{"compound": "Zr₃Sc₃Si₂P₄S₂₄Cl", "space_group": "#1", "system": "scheme: MBD-FI, parts: chains", "method": "HSE06 without dispersion (on r2SCAN+rVV10's structures)", "HSE06 chain binding energy without vdW correction [meV/Å]": -46}
{"compound": "Be2PdBr6", "space_group": "C2/m", "system": "scheme: MBD-FI, parts: chains", "method": "the tool for HSE06 with many-body dispersion", "HSE06 chain binding energy without vdW correction [meV/Å]": -20}